compound, space group, case, functional, surface energy σ [J/m²]
(10-10) hexagonal Nb2NiAl3 surface, P6_3/mmc, "outermost layer Nb2Al, subsurface 2 Al", r²SCAN, 2.27